First-principles data

crystal	method	remark	ΔH_f [eV per atom]	experiment
osbornite (titanium mononitride)	PBEsol	doubtful: it includes the strain energy of another functional's geometry	-1.95	formation enthalpy -337.9 kJ/mol (B1, 298.15 K)